Compound	Space group	Theory	Alloy formation energy referenced to the Cmmm phases of sulfur and selenium [meV per atom]
selenium monosulfide	P4/mmm	PET-OMat-S (machine-learned potential)	12.75